Within DFT (r2SCAN), the (001) surface of Na2Be2O3 [P21/c] (4.9 Å film) is found to have a γ_surf of 0.89 J/m^2. The (010) surface of FeB-type LaSi [Pnma] (5.9 Å film) was studied in PET-MAD-S 1.6 (machine-learned potential), where its γ_surf equals 1.01 J/m^2.